Q: What does DFT-LDA give for a sheet of Sb2Te3 (Pnma) (2 layers)?
A: The EA is 4.13 eV.